Simulation summary

Crystal & Symmetry & Case & Theory & Heat of solution of Pb [eV] & Heat of solution of Pb at saturation [eV] & Change of volume by one atom of Pb [Å³] \\
\hline
Ru2 Y1 Zr1 & P4/mmm & single lead impurity atom & r2SCAN & 0.22 & 1.55 & -4.1 \\